Calculated properties

[r2SCAN] hexagonal Zr₅ZnAs₃ [P6₃/mcm]: Zr 4d orbital occupancy per atom = 3.3, Zr 4d-band center vs. E_F (occupied states) = -2.28 eV, Zn 3d orbital occupancy per atom = 9.9, Zn 3d-band center vs. E_F (occupied states) = -7.73 eV, As 4s orbital occupancy per atom = 1.5, As 4s-band center vs. E_F (occupied states) = -11.92 eV
[r2SCAN] orthorhombic VMoAl [Cmcm]: V 3d orbital occupancy per atom = 3.9, V 3d-band center vs. E_F (occupied states) = -1.70 eV, Mo 4d orbital occupancy per atom = 5.4, Mo 4d-band center vs. E_F (occupied states) = -2.33 eV, Al 3p orbital occupancy per atom = 2.3, Al 3p-band center vs. E_F (occupied states) = -3.36 eV
[r2SCAN+rVV10] triclinic C₁₁H₁₅N₅O₃ [P1̄]: N 2p orbital occupancy per atom = 3.6, occupied N 2p band center relative to the valence band maximum = -5.91 eV
[r2SCAN] monoclinic Ca₂PdGe₂ [C2/m]: Pd 4d orbital occupancy per atom = 9.4, Pd 4d-band center vs. E_F (occupied states) = -3.20 eV, Ge 4s orbital occupancy per atom = 1.6, Ge 4s-band center vs. E_F (occupied states) = -8.32 eV, Ge 4p orbital occupancy per atom = 3.5, Ge 4p-band center vs. E_F (occupied states) = -2.23 eV
[r2SCAN] tetragonal PaPd₆Cu [P4/mmm]: Cu 3d orbital occupancy per atom = 9.8, Cu 3d-band center vs. E_F (occupied states) = -1.96 eV
[r2SCAN] Sc3Ag2Au [P4/mmm]: Sc 3d orbital occupancy per atom = 1.9, Sc 3d-band center vs. E_F (occupied states) = -2.00 eV, Ag 4d orbital occupancy per atom = 9.7, Ag 4d-band center vs. E_F (occupied states) = -5.34 eV, Au 5d orbital occupancy per atom = 9.6, Au 5d-band center vs. E_F (occupied states) = -5.26 eV
[r2SCAN] orthorhombic CaNi₅ [Imma]: Ni 3d orbital occupancy per atom = 8.9, Ni 3d-band center vs. E_F (occupied states) = -1.90 eV
[r2SCAN+rVV10] triclinic C₁₆H₂₀CoO₁₀ [P1̄]: O 2p orbital occupancy per atom = 4.8, occupied O 2p band center relative to the valence band maximum = -5.45 eV
[r2SCAN] monoclinic MoO₂(TeO₃) [Cc]: Mo 4d orbital occupancy per atom = 3.4, occupied Mo 4d band center relative to the valence band maximum = -4.42 eV, Te 5s orbital occupancy per atom = 1.4, occupied Te 5s band center relative to the valence band maximum = -7.66 eV, Te 5p orbital occupancy per atom = 1.8, occupied Te 5p band center relative to the valence band maximum = -4.28 eV
[r2SCAN+U] RbNa7Co2O6 [C2/m]: Rb 4p orbital occupancy per atom = 5.9, occupied Rb 4p band center relative to the valence band maximum = -11.82 eV, Co 3d orbital occupancy per atom = 7.2, occupied Co 3d band center relative to the valence band maximum = -3.06 eV, O 2p orbital occupancy per atom = 5.3, occupied O 2p band center relative to the valence band maximum = -2.19 eV
[r2SCAN+U] monoclinic MgV₃O₄F₄ [Pm]: V 3d orbital occupancy per atom = 3.0, occupied V 3d band center relative to the valence band maximum = -2.98 eV, O 2p orbital occupancy per atom = 4.9, occupied O 2p band center relative to the valence band maximum = -4.26 eV, F 2p orbital occupancy per atom = 5.7, occupied F 2p band center relative to the valence band maximum = -6.44 eV
[r2SCAN] tetragonal Cu₂MnInS₄ [I4̄2m]: Cu 3d orbital occupancy per atom = 9.6, Cu 3d-band center vs. E_F (occupied states) = -2.05 eV, Mn 3d orbital occupancy per atom = 5.3, Mn 3d-band center vs. E_F (occupied states) = -2.96 eV, In 5s orbital occupancy per atom = 1.0, In 5s-band center vs. E_F (occupied states) = -7.09 eV
[r2SCAN+U] monoclinic KCoPO₄·H₂O [Pc]: P 3p orbital occupancy per atom = 1.1, occupied P 3p band center relative to the valence band maximum = -5.46 eV, O 2p orbital occupancy per atom = 5.1, occupied O 2p band center relative to the valence band maximum = -3.63 eV
[r2SCAN] Ti5Ru4Cu [P4/mmm]: Ti 3d orbital occupancy per atom = 2.8, Ti 3d-band center vs. E_F (occupied states) = -2.51 eV, Ru 4d orbital occupancy per atom = 7.4, Ru 4d-band center vs. E_F (occupied states) = -3.01 eV, Cu 3d orbital occupancy per atom = 9.6, Cu 3d-band center vs. E_F (occupied states) = -3.44 eV
[r2SCAN+rVV10] orthorhombic Ba₅As₉ [Fdd2]: Ba 5p orbital occupancy per atom = 6.0, Ba 5p-band center vs. E_F (occupied states) = -13.79 eV, As 4s orbital occupancy per atom = 1.7, As 4s-band center vs. E_F (occupied states) = -10.75 eV, As 4p orbital occupancy per atom = 4.0, As 4p-band center vs. E_F (occupied states) = -2.83 eV
[r2SCAN] isoferroplatinum (FePt₃): Fe 3d orbital occupancy per atom = 6.3, Fe 3d-band center vs. E_F (occupied states) = -4.21 eV, Pt 5d orbital occupancy per atom = 9.0, Pt 5d-band center vs. E_F (occupied states) = -3.67 eV
[r2SCAN] Zr5NiSn3 [P63/mcm]: Sn 5p orbital occupancy per atom = 3.0, Sn 5p-band center vs. E_F (occupied states) = -2.55 eV
[r2SCAN] cubic SrAcZn₂ [Fm3̄m]: Ac 6d orbital occupancy per atom = 3.2, Ac 6d-band center vs. E_F (occupied states) = -1.65 eV, Ac 5f orbital occupancy per atom = 0.5, Ac 5f-band center vs. E_F (occupied states) = -1.40 eV, Zn 3d orbital occupancy per atom = 10, Zn 3d-band center vs. E_F (occupied states) = -7.20 eV
[r2SCAN] trigonal AgPtIrO₆ [P3̄1c]: Ag 4d orbital occupancy per atom = 9.5, Ag 4d-band center vs. E_F (occupied states) = -2.78 eV, Pt 5d orbital occupancy per atom = 7.5, Pt 5d-band center vs. E_F (occupied states) = -4.49 eV, Ir 5d orbital occupancy per atom = 6.2, Ir 5d-band center vs. E_F (occupied states) = -4.89 eV
[r2SCAN] orthorhombic HoPd₂Ge [Pnma]: Ge 4p orbital occupancy per atom = 3.0, Ge 4p-band center vs. E_F (occupied states) = -3.60 eV
[r2SCAN] orthorhombic lithium dihydrogen arsenate [Pna2₁]: H 1s orbital occupancy per atom = 0.3, occupied H 1s band center relative to the valence band maximum = -6.32 eV, As 4s orbital occupancy per atom = 0.5, occupied As 4s band center relative to the valence band maximum = -8.31 eV, As 4p orbital occupancy per atom = 1.2, occupied As 4p band center relative to the valence band maximum = -4.25 eV
[r2SCAN] SrCa4Au5 [P4/mmm]: Au 5d orbital occupancy per atom = 9.9, Au 5d-band center vs. E_F (occupied states) = -4.72 eV
[r2SCAN] hexagonal La₅AgPb₃ [P6₃/mcm]: Pb 6s orbital occupancy per atom = 1.5, Pb 6s-band center vs. E_F (occupied states) = -8.23 eV, Pb 6p orbital occupancy per atom = 3.0, Pb 6p-band center vs. E_F (occupied states) = -1.41 eV
[r2SCAN] orthorhombic NdRhZn [Pnma]: Nd 5d orbital occupancy per atom = 2.4, Nd 5d-band center vs. E_F (occupied states) = -2.40 eV, Rh 4d orbital occupancy per atom = 8.6, Rh 4d-band center vs. E_F (occupied states) = -2.28 eV, Zn 3d orbital occupancy per atom = 10, Zn 3d-band center vs. E_F (occupied states) = -7.20 eV
[r2SCAN] TiMoZn6 [P4/mmm]: Ti 3d orbital occupancy per atom = 3.5, Ti 3d-band center vs. E_F (occupied states) = -1.26 eV, Mo 4d orbital occupancy per atom = 6.3, Mo 4d-band center vs. E_F (occupied states) = -1.88 eV, Zn 3d orbital occupancy per atom = 10, Zn 3d-band center vs. E_F (occupied states) = -7.31 eV
[r2SCAN] Mg2MoB6 [P6/mmm]: Mo 4d orbital occupancy per atom = 5.1, Mo 4d-band center vs. E_F (occupied states) = -3.41 eV, B 2p orbital occupancy per atom = 2.8, B 2p-band center vs. E_F (occupied states) = -4.63 eV
[r2SCAN+rVV10] C21H19N3O4 [P1]: N 2p orbital occupancy per atom = 3.7, occupied N 2p band center relative to the valence band maximum = -4.84 eV
[r2SCAN] rhombohedral CsRhF₆ [R3̄]: Cs 5p orbital occupancy per atom = 6.0, occupied Cs 5p band center relative to the valence band maximum = -5.09 eV, Rh 4d orbital occupancy per atom = 6.3, occupied Rh 4d band center relative to the valence band maximum = -4.72 eV, F 2p orbital occupancy per atom = 5.5, occupied F 2p band center relative to the valence band maximum = -3.29 eV
[r2SCAN] tetragonal Sr₂Rh₃PdGa₄ [P4̄m2]: Rh 4d orbital occupancy per atom = 8.6, Rh 4d-band center vs. E_F (occupied states) = -2.35 eV, Pd 4d orbital occupancy per atom = 9.3, Pd 4d-band center vs. E_F (occupied states) = -3.52 eV, Ga 4s orbital occupancy per atom = 1.3, Ga 4s-band center vs. E_F (occupied states) = -6.69 eV
[r2SCAN] Mg3Ni2Ag [P4/mmm]: Ni 3d orbital occupancy per atom = 9.1, Ni 3d-band center vs. E_F (occupied states) = -1.66 eV, Ag 4d orbital occupancy per atom = 9.9, Ag 4d-band center vs. E_F (occupied states) = -5.34 eV
[r2SCAN] hexagonal RaZrSi₃O₉ [P6̄c2]: Zr 4d orbital occupancy per atom = 1.7, occupied Zr 4d band center relative to the valence band maximum = -3.24 eV, Si 3p orbital occupancy per atom = 0.9, occupied Si 3p band center relative to the valence band maximum = -4.27 eV, O 2p orbital occupancy per atom = 5.1, occupied O 2p band center relative to the valence band maximum = -2.48 eV
[r2SCAN] tetragonal Ba₂Pd₄In₃Bi [P4̄m2]: Ba 5p orbital occupancy per atom = 6.0, Ba 5p-band center vs. E_F (occupied states) = -13.66 eV, Pd 4d orbital occupancy per atom = 9.4, Pd 4d-band center vs. E_F (occupied states) = -2.87 eV, In 5s orbital occupancy per atom = 1.4, In 5s-band center vs. E_F (occupied states) = -5.46 eV